Computed values

Within PBE0-D3(BJ)//ωB97X-D3(BJ), the gas-phase dissociative electron attachment e⁻ + RhCp(CO) → Rh(CO)⁻ + Cp (remark: not checked against measurements; a ground state's spin is unsure) is found to have a thermochemical threshold E_th(0 K) of 1.73 eV.